DFT results

[r2SCAN] amorphous mixed oxide of indium, gallium and zinc in the atomic proportions 1:2:1, O atom (neighbours Ga at 1.88 Å (which has 3 O), Zn at 1.89 Å (4 O), In at 2.12 Å (5 O); 3.48 Å from the defect) at an O vacancy holding one H (charge -1; as H on metal; the missing O was bonded to 1 In and 2 Ga; nearest metals Ga at 1.7 Å, Ga at 2.1 Å, Ga at 2.5 Å, In at 3.2 Å and In at 3.4 Å) (remark: such values missed their lab check; a learned potential made the glass; metals trap two of the electrons, and in HSE06 such forms are almost never as stable as charge +1; includes a lasting rearrangement of the glass): ¹⁷O quadrupolar coupling constant C_Q = 4.67 MHz, quadrupolar asymmetry parameter ηQ = 0.33
[LAK on r2SCAN geometries] amorphous mixed oxide of indium, gallium and zinc in the atomic proportions 2:1:3, O atom (bonded to 1 In, 1 Ga and 1 Zn; 3.07 Å from the defect) at an O vacancy holding two H (charge 0; as two H on metals; the missing O was bonded to 1 Ga and 3 Zn; nearest metals Zn at 1.9 Å, Zn at 2.0 Å, Zn at 2.5 Å, Ga at 3.2 Å and Zn at 3.3 Å) (remark: such values missed their lab check; a learned potential made the glass): ¹⁷O quadrupolar coupling constant C_Q = 5.29 MHz
[r2SCAN] amorphous indium-zinc oxide (1:3 In:Zn), O atom (bonded to 2 In and 1 Zn; 3.79 Å from the defect) at interstitial H (charge -1; as a hydroxyl; nearest metals Zn at 2.5 Å, Zn at 2.6 Å, Zn at 2.7 Å, Zn at 2.7 Å and In at 2.9 Å) (remark: such values missed their lab check; a learned potential made the glass; it may ionize in a larger cell; metals trap two of the electrons, and in HSE06 such forms are almost never as stable as charge +1; includes a lasting rearrangement of the glass): ¹⁷O quadrupolar coupling constant C_Q = 4.66 MHz, quadrupolar asymmetry parameter ηQ = 0.22
[HSE06 on r2SCAN geometries] amorphous indium-gallium oxide (1:1 In:Ga), O atom (bonded to 2 In and 1 Ga; 2.98 Å from the defect) at interstitial H (charge -1; as H on metal; nearest metals In at 1.8 Å, Ga at 2.9 Å, Ga at 3.0 Å, Ga at 3.2 Å and Ga at 3.3 Å) (remark: such values missed their lab check; a learned potential made the glass; usually not the lowest form at this charge): ¹⁷O quadrupolar coupling constant C_Q = 5.16 MHz